formula, symmetry, system, functional, γ_surf [J/m2]
Zr3Co2PdAl3, P-62m, "(10-10) surface, 12.0 Å film", DFT (PBEsol), 2.32
YbAuIn, P-62m, "(10-10) surface, 6.7 Å film", PET-OMat-S (machine-learned potential), 1.08
Mg4MnSTe4, I-4, "(100) surface, 4.9 Å film", PET-OMat-S+D3(BJ) (machine-learned potential), 0.65
Ca₂PdAl₃, P6₃/mmc, "(101̄0) face, 4.8-Å-thick slab", DFT (PBEsol), 0.97